Calculated properties

Within CHGNet 0.3.0 (machine-learned potential), FeSi-type osmium monosilicide is found to have a VRH shear modulus G of 22.85 GPa, an aggregate Young's modulus Y (VRH) of 65.91 GPa, a c11 of 212.5 GPa, a c12 of 178.1 GPa, a c44 of 27.63 GPa and a ν (Hill average) of 0.442.
Within SevenNet-l3i5 (machine-learned potential), MgCd2ZnTe4 (P3m1) is found to have a VRH shear modulus G of 12.50 GPa, an aggregate Young's modulus Y (VRH) of 33.57 GPa, a c11 of 51.95 GPa, a c12 of 29.19 GPa, a c13 of 23.62 GPa and a c33 of 62.85 GPa.
Within PET-OMat-S (machine-learned potential), Cu2In2S3Se (C2) is found to have a VRH shear modulus G of 23.87 GPa and an aggregate Young's modulus Y (VRH) of 63.38 GPa.
Within EAM (force field), Au₂Ag₃Pd₃ (P4mm, no. 99) is found to have a VRH shear modulus G of 37.46 GPa, an aggregate Young's modulus Y (VRH) of 103.4 GPa, a c11 of 173.6 GPa, a c12 of 133.4 GPa, a c13 of 127.5 GPa and a c33 of 165.4 GPa.
Within MACE-MPA-0 (machine-learned potential), ZrTa₇C₈ (I4/mmm, no. 139) is found to have a VRH shear modulus G of 219.3 GPa, an aggregate Young's modulus Y (VRH) of 548.8 GPa, a c11 of 727.3 GPa, a c12 of 187.7 GPa, a c13 of 188.8 GPa and a c33 of 727.6 GPa.
Within vdW-DF-cx, α-cesium tin triiodide (Pm3̄m, no. 221) is found to have a VRH shear modulus G of 8.97 GPa, an aggregate Young's modulus Y (VRH) of 23.10 GPa, a c11 of 45.97 GPa, a c12 of 4.25 GPa and a c44 of 4.68 GPa.
L21 Co₂CrSi was studied in PET-OMat-S (machine-learned potential), where its VRH shear modulus G equals 81.44 GPa, its aggregate Young's modulus Y (VRH) equals 217.2 GPa, its c11 equals 264.0 GPa, its c12 equals 193.6 GPa, its c44 equals 141.3 GPa and its ν (Hill average) equals 0.333.
Pb2BiTaO6 (R-3) was studied in PBE, where its VRH shear modulus G equals 42.21 GPa, its aggregate Young's modulus Y (VRH) equals 111.5 GPa, its c11 equals 168.0 GPa, its c12 equals 94.31 GPa and its c13 equals 68.90 GPa.
Within MACE-MPA-0 (machine-learned potential), In₂Al₂P₃As (Pm, no. 6) (in the In₂Al₂P₃Sb lattice) is found to have a VRH shear modulus G of 31.68 GPa, an aggregate Young's modulus Y (VRH) of 81.06 GPa, a ν (Hill average) of 0.279, a vL (polycrystal) of 5.295 km s⁻¹, a transverse sound velocity vt of the polycrystalline aggregate of 2.930 km s⁻¹ and a θD from the mean sound velocity of 330.7 K.
Within LDA, S (P3121) is found to have a VRH shear modulus G of 11.20 GPa, an aggregate Young's modulus Y (VRH) of 28.87 GPa, a c11 of 20.23 GPa, a c12 of 9.25 GPa and a c13 of 21.65 GPa. Experiment gives S (Fddd) a Young's modulus of 19.5 GPa. Experiment gives S (orthorhombic, Fddd) a shear modulus of 5.3 GPa (single crystal, 298 K, isotropic aggregate value).
Within PET-MAD-S 1.6+D3(BJ) (machine-learned potential), ordered In₀.₄Ga₀.₆N (C2, no. 5) is found to have a VRH shear modulus G of 83.05 GPa, an aggregate Young's modulus Y (VRH) of 214.3 GPa, a ν (Hill average) of 0.290, an estimated Vickers hardness (empirical correlation) of 12.54 GPa, a vL (polycrystal) of 6.524 km s⁻¹ and a transverse sound velocity vt of the polycrystalline aggregate of 3.546 km s⁻¹.
Within MACE-MPA-0 (machine-learned potential), WSeO₆ (P4/mmm, no. 123) is found to have a VRH shear modulus G of 94.83 GPa, an aggregate Young's modulus Y (VRH) of 228.3 GPa, a c11 of 428.2 GPa, a c12 of 22.19 GPa, a c13 of -17.42 GPa and a c33 of 339.2 GPa.